{"compound": "ordered PbZr0.5Ti0.5O3", "space_group": "R3m", "system": "Ag substitutional on Zr", "method": "r2SCAN", "remark": "the spin is unsure", "local magnetic moment on the Ag atom in charge state 0, within its PAW sphere [Bohr magnetons]": 0.28, "local magnetic moment on the Ag atom in charge state -2, within its PAW sphere [Bohr magnetons]": 0.44}